Computed values

[PBEsol ΔSCF on r²SCAN+rVV10 geometries] am-HfO2 with a surface OH concentration of 6.7 per nm², surface Hf atom (bonded to 6 O, and to N of the adsorbate; 3.3 Å below the adsorbate-free surface's top heavy atom) beside intact adsorbed N2H4, surface coverage 0.84 nm⁻² (remark: its lab check passed, but had no case like this; one small patch, and a learned potential made the glass; less sure for a transition metal in a compound): Hf 4f7/2 BE shift from the substrate signal = 0.25 eV